Calculated properties

Within HSE06 on r²SCAN geometries, an O atom (bonded to 2 In, 1 Ga and 1 Zn at 1.89 to 2.36 Å) in InGaZnO₄ with an amorphous structure (defect-free, quenched sample 6) (remark: such values missed their lab check; a learned potential made the glass) is found to have a ¹⁷O QCC (C_Q) of 3.44 MHz.